Simulation summary

formula, space group, method, result
NiZrF₆, "Fm-3m, #225", r2SCAN+U, me* (DOS) 37 m_0; conduction-band effective DOS at 300 K 5.6e+21 per cm³; energy difference from the first conduction band to the next with the same spin 0.00 eV; hole effective mass mp* 14 m_0; valence band DOS mass 33 m_0; effective density of states at the valence band edge at 300 K 4.7e+21 per cm³
C₁₆H₁₉OP, "Pc, #7", r2SCAN+rVV10, me* (DOS) 2.8 m_0; conduction-band effective DOS at 300 K 1.2e+20 per cm³; energy of the next conduction band above the lowest one 0.17 eV; hole effective mass mp* 12 m_0; valence band DOS mass 8.0 m_0; effective density of states at the valence band edge at 300 K 5.6e+20 per cm³
SrPtPuO₆, "P-31c, #163", r2SCAN, me* (DOS) 11 m_0; conduction-band effective DOS at 300 K 9.7e+20 per cm³; energy difference from the first conduction band to the next with the same spin 0.00 eV; ΔE from CBM to opposite-spin CBM 0.62 eV; hole effective mass mp* 12 m_0; valence band DOS mass 5.0 m_0
CuCd₂F₈, "C2/m, #12", r2SCAN, me* (DOS) 15 m_0; conduction-band effective DOS at 300 K 1.5e+21 per cm³; energy difference from the first conduction band to the next with the same spin 0.61 eV; hole effective mass mp* 3.6 m_0; valence band DOS mass 14 m_0; effective density of states at the valence band edge at 300 K 1.3e+21 per cm³
SrPtUO₆, "P-31c, #163", r2SCAN, me* (DOS) 21 m_0; conduction-band effective DOS at 300 K 2.5e+21 per cm³; energy of the next conduction band above the lowest one 0.00 eV; hole effective mass mp* 2.0 m_0; valence band DOS mass 3.2 m_0; effective density of states at the valence band edge at 300 K 1.4e+20 per cm³
LiAuGa₂Se₄, "I-4, #82", r2SCAN, me* (DOS) 0.14 m_0; conduction-band effective DOS at 300 K 1.3e+18 per cm³; energy of the next conduction band above the lowest one 1.76 eV; hole effective mass mp* 1.2 m_0; valence band DOS mass 2.2 m_0; effective density of states at the valence band edge at 300 K 8.1e+19 per cm³
Cs₂Li₂PaS₄, "C2/m, #12", r2SCAN+rVV10, me* (DOS) 5.5 m_0; conduction-band effective DOS at 300 K 3.3e+20 per cm³; energy difference from the first conduction band to the next with the same spin 0.13 eV; valence band DOS mass 26 m_0; effective density of states at the valence band edge at 300 K 3.3e+21 per cm³; ΔE to next VB (same spin) 2.00 eV
Tl₂CoF₄, "C2/m, #12", r2SCAN+U, me* (DOS) 1.1 m_0; conduction-band effective DOS at 300 K 3e+19 per cm³; energy difference from the first conduction band to the next with the same spin 0.07 eV; hole effective mass mp* 17 m_0; valence band DOS mass 9.7 m_0; effective density of states at the valence band edge at 300 K 7.6e+20 per cm³
HgIn₂Se₄ (mercury indium selenide), "I-4, #82", r2SCAN+rVV10, me* (DOS) 0.12 m_0; conduction-band effective DOS at 300 K 1e+18 per cm³; energy of the next conduction band above the lowest one 1.79 eV; hole effective mass mp* 0.64 m_0; valence band DOS mass 1.4 m_0; effective density of states at the valence band edge at 300 K 4e+19 per cm³
LiAgPu₂S₄, "P2/m, #10", r2SCAN, me* (DOS) 9.1 m_0; conduction-band effective DOS at 300 K 6.8e+20 per cm³; energy difference from the first conduction band to the next with the same spin 0.00 eV; ΔE from CBM to opposite-spin CBM 1.36 eV; hole effective mass mp* 0.52 m_0; valence band DOS mass 0.78 m_0
BaC2O4, P-1, r2SCAN, me* (DOS) 5.7 m_0; conduction-band effective DOS at 300 K 3.4e+20 per cm³; energy of the next conduction band above the lowest one 0.22 eV; hole effective mass mp* 2.6 m_0; valence band DOS mass 4.4 m_0; effective density of states at the valence band edge at 300 K 2.3e+20 per cm³
K2PmPuO6, Fm-3m, r2SCAN, me* (DOS) 19 m_0; conduction-band effective DOS at 300 K 2e+21 per cm³; energy difference from the first conduction band to the next with the same spin 0.00 eV; hole effective mass mp* 4.0 m_0; valence band DOS mass 24 m_0; effective density of states at the valence band edge at 300 K 2.9e+21 per cm³
K₂W₂O₇ (dipotassium ditungstate), "P2₁/c, #14", r2SCAN, me* (DOS) 4.2 m_0; conduction-band effective DOS at 300 K 2.2e+20 per cm³; energy of the next conduction band above the lowest one 0.00 eV; hole effective mass mp* 2.8 m_0; valence band DOS mass 10 m_0; effective density of states at the valence band edge at 300 K 8.3e+20 per cm³
Fe(HF₂)F₂, "C2/c, #15", r2SCAN+U+rVV10, me* (DOS) 41 m_0; conduction-band effective DOS at 300 K 6.7e+21 per cm³; energy difference from the first conduction band to the next with the same spin 0.00 eV; hole effective mass mp* 11 m_0; in-plane hole mass 7.5 m_0; valence band DOS mass 10 m_0
Sn2TeI2, R-3m, r2SCAN+rVV10, me* (DOS) 0.33 m_0; conduction-band effective DOS at 300 K 4.8e+18 per cm³; energy of the next conduction band above the lowest one 0.36 eV; hole effective mass mp* 0.30 m_0; valence band DOS mass 0.30 m_0; effective density of states at the valence band edge at 300 K 4.2e+18 per cm³
YCuMgSe₃, "P2₁/m, #11", r2SCAN, me* (DOS) 0.53 m_0; conduction-band effective DOS at 300 K 9.6e+18 per cm³; energy of the next conduction band above the lowest one 0.41 eV; hole effective mass mp* 0.92 m_0; valence band DOS mass 2.4 m_0; effective density of states at the valence band edge at 300 K 9.6e+19 per cm³
Cs4HSeCl, I4mm, r2SCAN+rVV10, me* (DOS) 0.45 m_0; conduction-band effective DOS at 300 K 7.7e+18 per cm³; energy of the next conduction band above the lowest one 0.55 eV; hole effective mass mp* 2.3 m_0; valence band DOS mass 3.4 m_0; effective density of states at the valence band edge at 300 K 1.6e+20 per cm³
NaMnBO₃, "C2/c, #15", r2SCAN+U, me* (DOS) 0.50 m_0; conduction-band effective DOS at 300 K 9e+18 per cm³; energy difference from the first conduction band to the next with the same spin 1.38 eV; hole effective mass mp* 8.0 m_0; valence band DOS mass 7.4 m_0; effective density of states at the valence band edge at 300 K 5e+20 per cm³
Y₄N₂Te₂S, "C2/m, #12", r2SCAN, me* (DOS) 2.8 m_0; conduction-band effective DOS at 300 K 1.2e+20 per cm³; energy of the next conduction band above the lowest one 1.54 eV; hole effective mass mp* 0.38 m_0; valence band DOS mass 0.95 m_0; effective density of states at the valence band edge at 300 K 2.3e+19 per cm³
Ag₃AlSe₃, "P2₁/c, #14", r2SCAN+rVV10, me* (DOS) 0.29 m_0; conduction-band effective DOS at 300 K 3.9e+18 per cm³; energy of the next conduction band above the lowest one 0.68 eV; hole effective mass mp* 0.66 m_0; valence band DOS mass 1.1 m_0; effective density of states at the valence band edge at 300 K 2.7e+19 per cm³
NaLiGaBr₃, "P2₁/m, #11", r2SCAN+rVV10, me* (DOS) 0.92 m_0; conduction-band effective DOS at 300 K 2.2e+19 per cm³; energy of the next conduction band above the lowest one 0.49 eV; hole effective mass mp* 2.4 m_0; valence band DOS mass 3.8 m_0; effective density of states at the valence band edge at 300 K 1.8e+20 per cm³
C₁₆H₂₀O₂, "P-1, #2", r2SCAN+rVV10, me* (DOS) 9.0 m_0; conduction-band effective DOS at 300 K 6.8e+20 per cm³; energy of the next conduction band above the lowest one 0.43 eV; hole effective mass mp* 4.5 m_0; valence band DOS mass 4.7 m_0; effective density of states at the valence band edge at 300 K 2.6e+20 per cm³
K2LiUTe4, P2/m, r2SCAN+rVV10, me* (DOS) 4.9 m_0; conduction-band effective DOS at 300 K 2.7e+20 per cm³; energy difference from the first conduction band to the next with the same spin 0.05 eV; hole effective mass mp* 2.6 m_0; valence band DOS mass 5.5 m_0; effective density of states at the valence band edge at 300 K 3.3e+20 per cm³
ThAgAsO, "P4/nmm, #129", r2SCAN, me* (DOS) 0.29 m_0; conduction-band effective DOS at 300 K 3.9e+18 per cm³; energy of the next conduction band above the lowest one 0.64 eV; hole effective mass mp* 0.23 m_0; valence band DOS mass 0.51 m_0; effective density of states at the valence band edge at 300 K 9.1e+18 per cm³